Calculated properties

[GGA-PBEsol] YCuSe2 in P3m1: lowest optical phonon frequency at Γ (imaginary shown as negative) = 83.18 cm⁻¹